According to r2SCAN meta-GGA, Ca2RhSi (Amm2) has a dimensionless electron–phonon coupling λ_el-ph of 0.337 and a mean free path of electrons at 300 K of 7.240 nm.
According to DFT (PBEsol), MgTi3N (magnesium titanium nitride) (Pm-3m, cubic) has a dimensionless electron–phonon coupling λ_el-ph of 0.275 and a mean free path of electrons at 300 K of 4.847 nm.
At the DFT (PBEsol) level, the Ti-Mo compound TiMo3 (Cmcm, orthorhombic) (on the lattice of TiV3) shows a dimensionless electron–phonon coupling λ_el-ph of 0.315 and a mean free path of electrons at 300 K of 12.47 nm.
At the r2SCAN meta-GGA level, Ti6GaSi (titanium gallium silicide) (Pm-3, cubic) (remark: doubtful) shows a dimensionless electron–phonon coupling λ_el-ph of 1.121 and a mean free path of electrons at 300 K of 0.939 nm.
According to DFT (PBEsol), Pt2Mo-type Ni2Mo (Immm, orthorhombic) has a dimensionless electron–phonon coupling λ_el-ph of 0.360 and a mean free path of electrons at 300 K of 5.873 nm.
According to r2SCAN meta-GGA, V7Ru (Im-3m) has a dimensionless electron–phonon coupling λ_el-ph of 1.334 and a mean free path of electrons at 300 K of 1.836 nm.
At the r2SCAN meta-GGA level, LaNi3Ag2 (Cmmm) shows a dimensionless electron–phonon coupling λ_el-ph of 0.206 and a mean free path of electrons at 300 K of 8.403 nm.
At the r2SCAN meta-GGA level, TaMo2 (Cmcm) (on the lattice of WMo2) shows a dimensionless electron–phonon coupling λ_el-ph of 0.268 and a mean free path of electrons at 300 K of 17.33 nm.
According to r2SCAN meta-GGA, HfTa2TiN2 (Pm) has a dimensionless electron–phonon coupling λ_el-ph of 0.238 and a mean free path of electrons at 300 K of 8.996 nm.
According to r2SCAN meta-GGA, the W-Ru-Cu compound W2RuCu (Cmmm, orthorhombic) has a dimensionless electron–phonon coupling λ_el-ph of 0.477 and a mean free path of electrons at 300 K of 7.147 nm.
At the r2SCAN meta-GGA level, the Nb-Ni-Pt compound NbNiPt2 (Pmmn, orthorhombic) shows a dimensionless electron–phonon coupling λ_el-ph of 0.268 and a mean free path of electrons at 300 K of 9.252 nm.
According to r2SCAN meta-GGA, the Pd-Au-Cu-Sn compound Pd4AuCuSn2 (Amm2, orthorhombic) has a dimensionless electron–phonon coupling λ_el-ph of 0.439 and a mean free path of electrons at 300 K of 7.364 nm.